DFT results

Formula; Space group; System; Theory; Remark; Result
alpha-quartz SiO2; P3221; B on Si's site next to C on Si's site, charge 0, spin 1/2, about C1 symmetry, nucleus: B with 3 O at 1.36 to 1.37 Å, part of the defect, 3.97 Å from the atom with the most spin; r²SCAN on HSE06 geometries; -; "¹¹B nuclear quadrupole coupling eQV_zz/h 3.36 MHz; atomic spin population (Voronoi partitioning) 0.000 electrons"
low-density a-InGaZnO₄ (ρ = 5.24 g/cm³); -; Ga atom (bonded to 4 O at 1.83 to 1.90 Å), defect-free, quenched sample 8; r2SCAN; "such values missed their lab check; a learned potential made the glass; the sign means little, as η is near 1"; "quadrupole interaction constant C_Q of the ⁷¹Ga nucleus -13.9 MHz; η (EFG) 0.93"